First-principles data

1. a C vacancy near the interface of SiO2 on 4H-SiC(11-20), 5.3 Å into the 4H-SiC from interface 1, at a site bonded to 4 Si: DFT-HSE06 (remark: one site in one model; this method missed its lab check) vertical transition level for charge +2 to +1 above the VBM of 4H-SiC 2.08 eV, E_rel (q: +2 → +1, after the vertical transition) 0.55 eV, vertical transition level for charge +1 to +2 above the VBM of 4H-SiC 0.84 eV, E_rel (q: +1 → +2, after the vertical transition) 0.68 eV, mass-weighted displacement ΔQ between charge states +2 and +1 2.2 amu^½ Å